| Crystal | Space group | Functional | Result |
|---|---|---|---|
| triclinic C14H16Cl2N2O6 | P-1 | r2SCAN+rVV10 | electron effective mass along the a axis 12 mₑ |
| scheelite-type SrMoO4 | - | r2SCAN | electron effective mass in the ab plane 2.2 mₑ; electron effective mass along c 6.4 mₑ |